Cs6AuBr3F2 in C2/m / r2SCAN+rVV10 / cell volume per atom 38.5 Å3/atom
Ta6Mo5Fe in Immm / DFT-r2SCAN / cell volume per atom 16.3 Å3/atom
C16H12BrFO2S in P-1, no. 2 / r2SCAN+rVV10 / cell volume per atom 10.7 Å3/atom
Fr3MoH8 in I-42m, no. 121 / DFT-r2SCAN / cell volume per atom 18.7 Å3/atom
AgNiF2 in R-3m / r2SCAN+U+rVV10 / cell volume per atom 15.0 Å3/atom
Ba2Pt7O18 in P-1, no. 2 / DFT-r2SCAN / cell volume per atom 12.1 Å3/atom
AgHgGe2O6 in C2/c, no. 15 / DFT-r2SCAN / cell volume per atom 13.9 Å3/atom
Cs2Pd(SO4)2 in P-1, no. 2 / DFT-r2SCAN / cell volume per atom 19.7 Å3/atom
Sr3Pd3Al8 in Immm, no. 71 / DFT-r2SCAN / cell volume per atom 21.4 Å3/atom
MnFe3Co4 in Im-3m, no. 229 / DFT-r2SCAN / cell volume per atom 11.5 Å3/atom
Y3Co13B2 in P6/mmm, no. 191 / DFT-r2SCAN / cell volume per atom 12.8 Å3/atom
C12H14HgN6S2 in P-1, no. 2 / r2SCAN+rVV10 / cell volume per atom 10.7 Å3/atom
FeCo2 in Cmcm, no. 63 / DFT-r2SCAN / cell volume per atom 11.2 Å3/atom
ZrAsP in Pnma, no. 62 / DFT-r2SCAN / cell volume per atom 18.1 Å3/atom
NaTl2NpBr6 in P21/c, no. 14 / r2SCAN+U / cell volume per atom 34.5 Å3/atom
La4AgAu3 in Pm / DFT-r2SCAN / cell volume per atom 27.8 Å3/atom